First-principles data

According to PW91, GaInNAs in P3m1 (+1.2% uniaxial strain parallel to [11-20]) has a computed band gap of 0.00 eV.
According to DFT (PBE), AlB4N3P2 in Cm has a computed band gap of 0.00 eV.